Simulation summary

Calculations on CrP3O9 (space group Cc) with r2SCAN+U yield an other spins edge below the valence band top of 0.97 eV and an other spins edge above the conduction band bottom of 0.85 eV.
With DFT-r2SCAN, we obtain for Sc2NbC2 (space group C2/c) a formation energy of -0.69 eV/atom.
Calculations on Ca3Ag3Sn (space group C2/m) with DFT-r2SCAN yield a volume of 26.5 Å³/atom.
Calculations on SrSiF (space group R-3m) with r2SCAN shifted to the HSE06 gap yield a theoretical onset above band gap of 0.54 eV, an onset of direct absorption at 10 per μm of 2.20 eV, a direct absorption at 589 nm of 4.5 per μm and an efficiency of an ideal solar cell 0.5 μm thick by direct absorption of 15.1 %.